DFT results

## Al2Si4O12 (P-1)
HSE06 results
calculated band-gap energy: 5.71 eV

## SnHg2Li8 (R-3m)
r2SCAN results
Drude plasma frequency calculated with r2SCAN: 5.07 eV
r2SCAN resistivity of a square wire of width 8 nm at 300 K: 39.6 μΩ cm
phonon-limited resistivity at 77 K from the Ziman formula (r2SCAN): 5.72 μΩ cm
Drude relaxation time at 300 K (r2SCAN): 6.3 fs
phonon-limited temperature coefficient of resistivity α (r2SCAN, 300 K): 0.362 % per K
ρ_max/ρ_min over crystal directions in r2SCAN: 1.58